{"formula": "F2 adsorbed on hydroxylated hexagonal La2O3(0001), with 10.0 OH per nm²", "case": "coverage 0.83 per nm², reacted: split into 2 × F (on La), 1 F-F bond opened", "xc": "r²SCAN+rVV10", "remark": "one of several forms of this termination; the surface is metastable, as it has a lower form", "shortest interfacial F-La bond, adsorbate F to substrate La [Å]": 2.36, "shortest O-H···F hydrogen bond length, from surface H to acceptor F [Å]": 1.82}